Formula; Space group; Functional; Result
SrCaTe2; P63/mmc; r²SCAN+rVV10; "electric field gradient Vzz at Sr -2.91 ×10²¹ V/m²; ηQ(Sr) 0.00; unsigned quadrupole coupling constant (QCC) of Sr 21.5 MHz; frequency of the uppermost Sr NQR line 3.58 MHz; electric field gradient Vzz at Ca 0.118 ×10²¹ V/m²; ηQ(Ca) 0.00"
monoclinic SrPdO5As; C2/c; r2SCAN; "electric field gradient Vzz at Sr 3.28 ×10²¹ V/m²; ηQ(Sr) 0.71; unsigned quadrupole coupling constant (QCC) of Sr 24.2 MHz; frequency of the uppermost Sr NQR line 3.87 MHz; electric field gradient Vzz at As 6.23 ×10²¹ V/m²; ηQ(As) 0.51"
trigonal AgInB2F8; P-3; r2SCAN; "electric field gradient Vzz at Ag -2.73 ×10²¹ V/m²; ηQ(Ag) 0.00; electric field gradient Vzz at In 1.12 ×10²¹ V/m²; ηQ(In) 0.00; unsigned quadrupole coupling constant (QCC) of In 20.9 MHz; frequency of the uppermost In NQR line 3.49 MHz"
Y3Au4Al4; Immm; r2SCAN; "electric field gradient Vzz at Al 1.33 ×10²¹ V/m²; ηQ(Al) 0.61; unsigned quadrupole coupling constant (QCC) of Al 4.70 MHz; frequency of the uppermost Al NQR line 1.33 MHz"